Calculations on a vacancy on an inner site of N in free-standing monolayer WSi2N4 with r²SCAN+rVV10 (remark: such values missed their lab check) yield an E(0/+1) - E_VBM of 0.62 eV, an E_CBM - E(0/+1) of 1.62 eV, an ε(+1/0) − E_vac of -4.60 eV, an E(-1/0) - E_VBM of 1.53 eV, an E_CBM - E(-1/0) of 0.71 eV and an ε(0/-1) − E_vac of -3.69 eV.

Calculations on the vacancy-N pair (VGa–NO) in β-gallia (lowest formation energy configuration for each q) with DFT (r2SCAN) (remark: its two charges lie on unlike sites or axes; not checked against measurements) yield an E(+3/+4) - E_VBM of 0.85 eV, a dε(+4/+3)/dP, referenced to the VBM of -29 meV/GPa and a pressure coefficient of the energy separation from the (+4/+3) level up to the CBM of 74 meV/GPa.

With hybrid DFT (HSE06), we obtain for the N interstitial (N_i) in rutile stannic oxide [P42/mnm] (remark: a lower state may be missing; the host's gap may be too narrow; this method missed its lab check) an E(+2/+3) - E_VBM of 1.06 eV and an E_CBM - E(+2/+3) of 1.80 eV.

Calculations on the H-H pair (H_i–H_i) in zinc blende ZnS [F-43m] (lowest formation energy configuration for each q) with hybrid DFT (HSE06) (remark: the pair may not be bound; not checked against measurements) yield an E(0/+2) - E_VBM of 0.78 eV, a dε(+2/0)/dP, referenced to the VBM of -72 meV/GPa and a pressure coefficient of the energy separation from the (+2/0) level up to the CBM of 135 meV/GPa.